According to r2SCAN+D3(BJ), a two-dimensional structure of berndtite (SnS<sub>2</sub>) (P-3m1, no. 164) (2-layer slab) has a mean nearest-neighbour distance of 2.569 Å, a geometric thickness (center to center of the outermost atoms) of 8.890 Å and an average interlayer spacing of 5.962 Å.

According to GGA-PBEsol, a (100)-oriented tetragonal Au<sub>3</sub>Pd surface (I4/mmm, no. 139) (d<sub>slab</sub> = 8.1 Å) has a mean nearest-neighbour distance of 2.796 Å, a height difference between the highest and lowest nuclei in the film of 6.070 Å and a smallest interatomic separation of 2.766 Å.